DFT results

Calculations on the etch step (*Si)SiH2Cl + HF(g) + H2O(g) → *SiH + H2O(g) + SiH2ClF(g) (HF breaking the last Si-Si back bond, with H2O as the proton's relay) on H-covered Si(111) with one adatom bound to each topmost Si (1.15 nm² supercell) with r2SCAN+rVV10 yield a zero-point correction to the activation barrier (from the adsorbed state) of 0.04 eV, a zero-point correction to the transition-state energy (relative to the separated reactants) of 0.19 eV, a zero-point correction to the co-adsorption energy of both molecules before reaction of 0.14 eV and a zero-point correction to the reaction energy (from the separated reactants to the separated products) of 0.02 eV.
With r2SCAN+rVV10, we obtain for the reaction SiH2Cl2(g) → SiH2Cl* + Cl* (dissociative adsorption) at the two atoms of one dimer (bare Si and bare Si) on H-terminated Si(001)-(2×1) apart from the reaction site, with one Ge atom in the nearest equivalent top-layer site not bonded to the reaction site (surface cell area 2.36 nm²) a zero-point correction to the activation barrier (from the adsorbed state) of -0.01 eV, a zero-point correction to the transition-state energy (relative to the separated reactants) of 0.00 eV, a zero-point correction to the adsorption energy before reaction of 0.01 eV and a zero-point correction to the reaction energy (from the separated reactants to the product) of 0.02 eV.
With r2SCAN+rVV10, we obtain for the reaction O-SiH(NMe2)2* + N2O → O-Si(NMe2)2(OH)* + N2 (oxidant's insertion; following O-H* + SiH(NMe2)3 → O-SiH(NMe2)2* + HNMe2; the grafted Si is bonded to one O of the surface) on α-cristobalite SiO2(101) with 4.9 single silanols per nm² (1.63 nm² cell) a zero-point correction to the activation barrier (from the adsorbed state) of -0.12 eV, a zero-point correction to the transition-state energy (relative to the separated reactants) of -0.10 eV, a zero-point correction to the adsorption energy before reaction of 0.02 eV and a zero-point correction to the reaction energy (from the separated reactants to the separated products) of 0.01 eV.
With r2SCAN+rVV10, we obtain for the reaction N-H* + Zr(NEtMe)4 → N-Zr(NEtMe)3* + HNEtMe (first ligand exchange) on β-phase Si3N4(0001) with surface group densities of 6.0 nm⁻² (NH2) and 6.0 nm⁻² (NH) (surface cell area 1.50 nm²) a zero-point correction to the activation barrier (from the adsorbed state) of -0.10 eV, a zero-point correction to the transition-state energy (relative to the separated reactants) of -0.08 eV, a zero-point correction to the adsorption energy before reaction of 0.02 eV and a zero-point correction to the reaction energy (from the separated reactants to the separated products) of 0.01 eV.
Calculations on the reaction Si3H8(g) → Si2H5* + SiH3* (dissociative adsorption) at the two atoms of one dimer (bare Ge and bare Ge) on otherwise Cl-covered Ge(001)-2×1 (2.56 nm² cell) with r2SCAN+rVV10 yield a zero-point correction to the activation barrier (from the adsorbed state) of 0.03 eV, a zero-point correction to the transition-state energy (relative to the separated reactants) of 0.06 eV and a zero-point correction to the adsorption energy before reaction of 0.03 eV.
Calculations on the reaction HfCl3* → HfCl2* + Cl* (further dissociation; following HfCl4 → HfCl3* + Cl*; the grafted Hf is bonded to three O of the surface) on clean (0001) facet of α-phase Al2O3 (surface cell area 1.37 nm²) with r2SCAN+rVV10 yield a zero-point correction to the activation barrier (from the start of the path) of -0.04 eV.